With r²SCAN, we obtain for monoclinic TaNbO₂N₂ (P2₁, monoclinic) (remark: without LO-TO splitting) a maximum zone-center phonon frequency (no LO-TO splitting) of 828 cm^-1.
Calculations on orthorhombic SrLu₂O₄ (Pnma, orthorhombic) with r²SCAN (remark: without LO-TO splitting) yield a maximum zone-center phonon frequency (no LO-TO splitting) of 614 cm^-1.